Computed values

compound  symmetry  case  theory  remark  result  observed
rutile manganous fluoride  -  -  PBE  -  maximum atom-resolved spin moment 4.441 μB  ordered moment = 5 μB (rutile, for Mn)
ReVS2Se2  P-6m2, #187  -  r2SCAN  -  maximum atom-resolved spin moment 0.972 μB  -
MnP-type iron monoarsenide  Pnma, #62  biaxially strained by -0.75% in the (100) plane  LAK  -  maximum atom-resolved spin moment 1.883 μB  unstrained FeAs (MnP type, Pnma): ordered moment = 0.5 μB (for Fe, double-helical magnetic order)
spinel cadmium selenochromite  -  [111] axis strained uniaxially by -1%  WC  -  maximum atom-resolved spin moment 3.232 μB  -
MoVS2Se2  P3m1  -1.5% biaxial strain in the (0001) plane  PBE+D3(BJ)  -  maximum atom-resolved spin moment 0.688 μB; energy difference ΔE with respect to the unstrained lattice 6.225 meV per atom; avg. in-plane stress (+ = tension) -3.548 GPa  -
MnCdTe2  Pmn21, #31  -  PBEsol  not the ground state  maximum atom-resolved spin moment 4.255 μB  -
Al3In6Co3Ge  P63/mmc, #194  -  PBE  -  maximum atom-resolved spin moment 0.000 μB  -
MnSnS3  R3  -  HSE06  -  maximum atom-resolved spin moment 4.392 μB  -
AlFeBi2O6  Pmm2, #25  -  LDA  not the ground state  maximum atom-resolved spin moment 4.057 μB  -
CrZr2HfF12  R-3m, #166  biaxially strained by +3.6% in the (0001) plane  PBEsol  -  maximum atom-resolved spin moment 3.993 μB; energy difference ΔE with respect to the unstrained lattice 7.509 meV per atom; avg. in-plane stress (+ = tension) 1.196 GPa  -
NiScSb  F-43m, #216  constrained to the HoNiSb lattice  PBEsol  -  maximum atom-resolved spin moment 0.000 μB  -
MnCrSe2  P4/mmm, #123  -  HSE06  -  maximum atom-resolved spin moment 4.541 μB  -